Calculated properties

Crystal	Space group	Theory	Formation energy [eV per atom]
orthorhombic Y₄Ga₃Sn	Pmm2, No. 25	r²SCAN	-0.81
rhombohedral Ga₄BP₅	R3m, No. 160	r2SCAN+D3(BJ)	-0.36